Simulation summary

crystal  case  theory  remark  result
Si(111), with one H on each top Si atom  etch step (*Si)GeH2Cl + H2O(g) → *SiH + GeH2Cl(OH)(g) (H2O breaking the last Ge-Si back bond), 1.15 nm² cell  HSE06-D3(BJ)//r2SCAN+rVV10  its k-points omit Γ, so the gap may be too wide  calculated band gap of the thin slab before the reaction step, including surface states 1.85 eV; highest occupied level of the slab relative to the vacuum level before reaction -5.58 eV; lowest unoccupied level of the slab relative to the vacuum level before reaction -3.72 eV; calculated E_gap (thin slab, incl. surface states, TS) 1.85 eV; calculated E_LUMO − E_HOMO of the reacted thin slab (surface states counted, any gas product removed) 1.85 eV; vacuum-referenced energy of the slab's highest occupied state after reaction and desorption of any volatile product -5.27 eV
a-SiO₂ (4.1 OH/nm²)  reaction O-H* + O-Nb(OEt)4* → (O)2Nb(OEt)3* + EtOH (later ligand exchange; following O-H* + Nb(OEt)5 → O-Nb(OEt)4* + EtOH; the grafted Nb is bonded to one O and one OH of the surface), lateral cell size 1.45 nm²  HSE06-D3(BJ)//r2SCAN+rVV10  one patch of a glass that a learned potential made  calculated thin-slab band gap including surface states before the reaction 5.45 eV; highest occupied level of the slab relative to the vacuum level before the reaction -7.41 eV; slab LUMO energy relative to vacuum before the reaction step -1.96 eV; calculated energy gap of the thin slab including surface states at the reaction's saddle point 5.34 eV; calculated electronic gap of the thin slab model with its surface states following the reaction and release of any volatile product 5.63 eV; vacuum-referenced highest occupied level of the reacted slab once any volatile product has desorbed -7.64 eV
bare rutile SnO₂(110) slab  etch step *OH + *OH → *O + H2O(g) (H2O forming from OH and a neighbouring OH; once the site has reacted with 2 HF), 1.29 nm² slab model  HSE06-D3(BJ)//r2SCAN+rVV10  sensitive to the slab's thickness  calculated E_gap (thin slab, incl. surface states, TS) 2.36 eV; calculated E_LUMO − E_HOMO of the reacted thin slab (surface states counted, any gas product removed) 2.28 eV; vacuum-referenced energy of the slab's highest occupied state after reaction and desorption of any volatile product -9.13 eV; lowest unoccupied energy level of the slab relative to vacuum after the reaction step and removal of any gaseous product -6.86 eV
otherwise bare Si(001) 2×1 surface whose outermost layer is Ge  reaction CH2* → CH* + H* (decomposition of an adsorbed fragment; the group's H moves to a surface Ge atom that is three or more bonds from its site) bridging neighbouring atoms of two dimers in one row (Ge and Ge), lateral cell size 2.36 nm²  HSE06-D3(BJ)//r2SCAN+rVV10  its k-points omit Γ, so the gap may be too wide; the surface rearranged as it relaxed  calculated thin-slab band gap including surface states before the reaction 1.12 eV; highest occupied level of the slab relative to the vacuum level before the reaction -5.28 eV; slab LUMO energy relative to vacuum before the reaction step -4.16 eV; calculated energy gap of the thin slab including surface states at the reaction's saddle point 0.85 eV
β-Si₃N₄(0001) functionalized with 6.0 NH₂ and 6.0 NH per square nanometer  reaction N-H* + AlBr3 → N-AlBr2* + HBr (first ligand exchange), lateral cell size 1.50 nm²  r2SCAN+rVV10  -  calculated thin-slab band gap including surface states before the reaction 3.70 eV; calculated electronic gap of the thin slab model with its surface states following the reaction and release of any volatile product 4.17 eV
monoclinic ZrO₂(1̄11), bare  reaction Sn(NMe2)4 → Sn(NMe2)3* + NMe2* (dissociative adsorption), lateral cell size 1.33 nm²  HSE06-D3(BJ)//r2SCAN+rVV10  -  calculated thin-slab band gap including surface states before the reaction 5.25 eV; highest occupied level of the slab relative to the vacuum level before the reaction -7.57 eV; slab LUMO energy relative to vacuum before the reaction step -2.32 eV; calculated energy gap of the thin slab including surface states at the reaction's saddle point 3.43 eV; calculated band gap of the thin slab with adsorbed products (surface states included) 3.35 eV
clean Si(001)-2×1, strained by +1.5% in its plane  neutral As atom on Si's site, lateral cell size 2.44 nm²  HSE06-D3(BJ)//r2SCAN+rVV10  a carrier lies partly on the slab's underside; its k-points omit Γ, so the gap may be too wide; the reference's carrier lies at the surface, so it depends on that one's depth  calculated slab energy gap with arsenic in the top atomic layer 0.80 eV; slab HOMO level with As in the outermost atomic layer, relative to vacuum -5.40 eV; lowest unoccupied level of the slab with arsenic in the top atomic layer, relative to vacuum -4.60 eV
adsorbate-free AlN(101̄0)  reaction Zn(C2H5)2(g) → ZnC2H5* + C2H5* (dissociative adsorption; ZnC2H5 goes to the N atom and C2H5 to the Al atom) at two bonded surface atoms (bare Al and bare N), lateral cell size 1.23 nm²  HSE06-D3(BJ)//r2SCAN+rVV10  its k-points omit Γ, so the gap may be too wide  calculated thin-slab band gap including surface states before the reaction 4.16 eV; highest occupied level of the slab relative to the vacuum level before the reaction -6.32 eV; slab LUMO energy relative to vacuum before the reaction step -2.16 eV; calculated band gap of the thin slab with adsorbed products (surface states included) 3.97 eV